Calculations on Sc6SnSe5 [C2/m] with DFT-r2SCAN yield an a-axis length of 6.787 Å, a lattice constant b of 11.73 Å and a c of 6.789 Å.
Calculations on a 2D slab of HfS3 with DFT-HSE06 yield an EA of 4.7 eV.
With PET-OMAD-S (machine-learned potential), we obtain for a neutral Mo monovacancy (next to 7 Nb and 1 Ti) in Mo6Nb5Ti [Immm] (24-atom simulation cell, with respect to the elemental phases) an energy of formation of 2.6 eV.
With DFT-HSE06, we obtain for a (110) film of FeCoZn (about 10 Å thick) a calculated VBM–CBM gap of 0.0 eV.
With r2SCAN+rVV10, we obtain for the (110) face of CoMnO4 [Imma] (film 6.0 angstroms in thickness) a net magnetization of 0.9 Bohr magnetons per atom.
With DFT-PBEsol, we obtain for a substitutional Sb impurity at the Ge site (site 2 of 5) in Sn2Ge5 [P-1] (1/20 substitution) (remark: doubtful) a substitution energy E_sub of 0.5 eV.
With DFT-HSE06, we obtain for the (010) face of NiMo2W3 [Amm2] (film 8.1 angstroms in thickness) a calculated VBM–CBM gap of 0.0 eV.
Calculations on AuV5 [P2/m] with vdW-DF2 yield a DOS within ~0.4 eV of EF of 1.174 states/eV per atom.